DFT results

rhombohedral ordered Cd₀.₆Hg₀.₄Te (space group R3m), (100) biaxial strain, ε = -1% by PBE => unit cell dimension c 56.74 angstrom, density ρ 6.326 g/cm3, average nearest-neighbour interatomic distance 2.858 angstrom, shortest Cd–neighbor distance in the first coordination shell 2.852 angstrom, distance from Cd to its farthest first-shell neighbor 2.868 angstrom, out-of-plane strain ε⊥ for the (100) orientation 0.898 %